| formula | symmetry | case | method | result |
|---|---|---|---|---|
| vanadium bismuth aluminum oxide (VBiAl₂O₆) | R3 | - | GGA-PBE | heat of formation -2.2 eV/atom |
| AuAsPF | P3m1 | - | PBE+D3(BJ) | atomic volume 21 Å³/atom |
| cesium sodium indium chloride | Fm3̄m | - | CHGNet 0.3.0+D3(BJ) (machine-learned potential) | atomic volume 30 Å³/atom |
| tin platinum selenide (SnPtSe₄) | P3̄m1 | biaxially strained by -0.75% in the (0001) plane | vdW-DF-cx | atomic volume 23 Å³/atom |
| manganese ruthenium silver oxide (Mn₃Ru₄AgO₁₂) | Im3̄ | - | r²SCAN | highest spin moment of any atom 3.860 μ_B |
| zirconium aluminum gallium silicide (Zr₁₀AlGaSi₆) | P3̄1m | - | r²SCAN | density of electronic states g(E) within roughly 0.4 eV on either side of the Fermi level 0.553 states/eV per atom |
| copper gallium fluoride (CuGaF₄) | R3̄m | - | GGA-PBEsol | highest spin moment of any atom 0.101 μ_B |
| TiSn₃S₄Se₄ | Cm | ε_[100] = +3%, uniaxial | GGA-PBEsol | energy relative to the unstrained structure 3.278 meV per atom; uniaxial tensile stress (negative in compression) 1.530 GPa |